At the r2SCAN meta-GGA level, Ni4SnSb12 (space group Im-3) shows an elastic constant C11 of 142 GPa, an elastic constant C12 of 48.9 GPa and an elastic constant C44 of 25.4 GPa.
At the r2SCAN meta-GGA level, AlTi3N (space group Cmcm) shows an elastic constant C11 of 323 GPa, an elastic constant C12 of 88.5 GPa, an elastic constant C13 of 102 GPa, an elastic constant C22 of 237 GPa, an elastic constant C23 of 91.3 GPa and an elastic constant C33 of 298 GPa.
At the r2SCAN+U level, CrKRb2OF5 (space group Fmm2) shows a me*[100] of 8.7 mₑ, a conduction-band effective mass along b of 11 mₑ and an electron m* (∥ c) of 12 mₑ.
At the r2SCAN+rVV10 level, Bi4AuPt3Ba2 (space group P-4m2) shows a Bi 6s orbital occupancy per atom of 1.8, a Bi 6s-band center vs. EF (occupied states) of -11.18 eV, a Bi 6p orbital occupancy per atom of 3.6 and a Bi 6p-band center vs. EF (occupied states) of -3.31 eV.
At the r2SCAN+U level, CdV2O9P2 (space group Pnma) shows a Cd-site Vzz of 4.17 ×10²¹ V/m² and an EFG asymmetry parameter η at the Cd site of 0.43.
At the r2SCAN meta-GGA level, PtPd2Ge (space group P4/mmm) shows a Fermi-level density of states g(EF) in the presence of SOC of 0.27 per eV per atom.
According to r2SCAN+rVV10, SnPb5Br12 (space group C2/m) has a shortest Sn–Br bond length of 3.00 Å and a shortest Pb–Br bond length of 3.04 Å.
At the r2SCAN meta-GGA level, Y2ScMgO (space group P4/mmm) shows a magnitude of CQ(O) of 0.330 MHz and a position of the highest-frequency peak in the oxygen NQR spectrum of 0.099 MHz.
At the r2SCAN+U level, BaLa4Cr4TiO15 (space group Cmmm) shows an enthalpy of formation of -3.21 eV atom⁻¹.
At the r2SCAN + SOC level, HfCe2Ca3P6 (space group C2/m) shows an electronic band gap at the r2SCAN+SOC level of 0.63 eV.
According to r2SCAN+rVV10, TaCu3Te3S (space group R3m) has a Te 5p orbital occupancy per atom of 4.4, a Te 5p-band center vs. VBM (occupied states) of -3.10 eV, a S 3p orbital occupancy per atom of 4.7 and a S 3p-band center vs. VBM (occupied states) of -4.28 eV.
At the r2SCAN meta-GGA level, HfAlSi (space group Cmcm) shows a magnitude of CQ(Al) of 0.254 MHz, a position of the highest-frequency peak in the aluminum NQR spectrum of 0.069 MHz, a Si-site Vzz of 4.77 ×10²¹ V/m² and an EFG asymmetry parameter η at the Si site of 0.56.